Calculated properties

Calculations on a Mo<sub>W</sub><sup>0</sup> center (8-fold site) in Ta<sub>2</sub>W<sub>3</sub>Mo<sub>2</sub> [C2/m, #12] (pure-element reservoirs, 28-atom supercell) with AM05 (remark: doubtful: it includes the strain energy of another functional's geometry) yield a formation enthalpy of -0.04 eV.